Within DFT-r2SCAN, pyrochlore Y₂Ge₂O₇ in Fd3̄m, No. 227 is found to have a mass per unit volume of 5.93 g/cm³, a formation energy ΔEcp relative to the most competing phases of -48 meV per atom and a cohesive energy per atom of 6.12 eV per atom.